Calculated properties

monoclinic Ba3P14 in P21/c | diffusion Monte Carlo on cohesion (with LDA's fixed nodes, against r2SCAN+rVV10) | correction by diffusion Monte Carlo to the cohesive energy -0.29 eV per atom
monoclinic InGaAl2O6 in C2/c | HSE06 | computed least direct gap 3.54 eV
cubic Fe13Zn3 in Pm-3m | r2SCAN | energy of formation 0.02 eV per atom
NaOCN in Cm | r2SCAN | bulk modulus 27 GPa
Ga3TiN4 in Pm-3m | r2SCAN | energy of formation -0.48 eV per atom
monoclinic Hf3CuSi3 in C2/m, (113) surface | r2SCAN | surface energy 1.84 J/m²
orthorhombic MgNi2O3 in Immm | r2SCAN | largest atomic moment 1.59 μB | magnetisation 0.00 T | lead of parallel spins over the best other order -121 meV per magnetic atom
MnZnGa in P63/mmc | r2SCAN | shear modulus 43 GPa | Young's modulus 110 GPa